Simulation summary

We ran DD-r2SCANH on LiClF2 in C2/m and found that its smallest vertical gap relative to the band gap E_g, both from DD-r2SCANH is 0.01 eV.
When RuMo2Se4 in P-1 is calculated with r2SCAN, the formation energy per atom is -0.7 eV per atom.
We ran HSE06 on KLiAl2Sb2 in P-6m2 and found that its theoretical minimum vertical gap between the valence and conduction bands is 1.82 eV.
When Ba2SrO2 in P-3m1 is calculated with r2SCAN, the volume per atom is 26 Å³ per atom.
When Rb2Sn2O3 in R-3m is calculated with r2SCAN+rVV10, averaged at 300 K, the mean hole effective mass m_h* is 0.25 m0.
We ran r2SCAN+rVV10 on K2TlAs5S9 in P1 and found that its ρ is 3.46 g/cm3 and its E_coh is 3.23 eV per atom.
When CsB(OH)4·2H2O in Cc is calculated with HSE06, the theoretical band-gap energy is 7.0 eV.
When Ag2HgF4 in P43212 is calculated with r2SCAN+rVV10 with independent particles and HSE06's gap, where absorption reaches 1 per μm (remark: 0.55 eV above the gap), the absorption onset (α = 1 μm⁻¹) is 2.17 eV.
We ran r2SCAN+rVV10 on Li2PbSe2 in P-3m1 and found that its net magnetic moment μ is 0.0 μB per atom.
When RbNa2BN2 in I4/mmm is calculated with r2SCAN, the ε_∞ is 3.13, the frequency of the softest optical mode at the Brillouin-zone center is 80 1/cm, the frequency of the highest optical mode at the Γ point (LO–TO splitting included) is 1748 1/cm and the mean polar phonon frequency is 111 1/cm.
We ran r2SCAN+rVV10 on Ca7Hg5O6Br12 in Pm and found that its ρ is 5.25 g/cm3 and its energy above the convex hull of competing phases is 22 meV per atom.
We ran PBE on Li2TiZn3 in P4/mmm and found that its volume per atom is 15 Å³ per atom.